| Formula | Symmetry | Functional | Remark | Formation energy per atom [eV/atom] |
|---|---|---|---|---|
| Ga2NSb | P3m1, No. 156 | DFT-PBE | - | -0.06 |
| NbLi2Se2 | P-4m2, No. 115 | DFT (LDA) | - | -0.60 |
| Ga4As2NSb | Pm, No. 6 | DFT-PBE | - | -0.12 |
| Ti4Si3Ge | P2/m | AM05 | doubtful: it includes the strain energy of another functional's geometry | -0.62 |